With DFT (r2SCAN), we obtain for the 121Sb Mössbauer spectrum of ScRh2Sb (space group Fm-3m) a δ(Sb) relative to InSb of 3.17 mm/s and a quadrupole coupling eQV_zz at the Sb site of 0.00 mm/s.
With r2SCAN+rVV10, we obtain for the Mössbauer signal from 121Sb nuclei in Cs3AcSb2Te6 (space group C2/m) a δ(Sb) relative to InSb of -7.29 mm/s, a quadrupole coupling eQV_zz at the Sb site of 0.78 mm/s, a Vzz at the Sb nucleus of -1.78 ×10²¹ V/m² and an antimony electric field gradient (EFG) asymmetry parameter of 0.01.